crystal; system; theory; remark; shortest Pd-Pd distance in the cluster [Å]; d_min(H_surf) [Å]; overall charge state of the cluster from Bader charge analysis [e]; sum of the Hirshfeld spin moments of the cluster atoms [Bohr magnetons]; binding energy of the cluster to the surface, relative to the free cluster in the same frozen geometry (positive if bound) [eV]
Pd6 on θ-TaN(0001) terminated by a full NH layer in place of the next N; lowest heaped or upright form; DFT (PBEsol); an idealized termination; 2.55; 2.02; 0.10; 0.0; 2.50